First-principles data

C54 TiSi2 (101) twin boundary with Mn substituting for Ti, solute coverage 1.24 nm⁻², axes a < b < c by r2SCAN + Landauer transport (remark: this method missed its lab check on pure metals' clean boundaries; what a magnetic solute adds depends strongly on the functional; the functionals differ on the solute's moment; may not be converged) => specific resistance for spin-up electrons 4.01 fΩ m², spin-down specific resistance 2.34 fΩ m²